{"formula": "inverse Heusler Mn₂CoSi", "case": "neutral Co monovacancy, supercell size: 32 atoms, reference: pure elements", "xc": "LAK", "remark": "doubtful: it includes the strain energy of another functional's geometry", "formation energy [eV]": 1.72}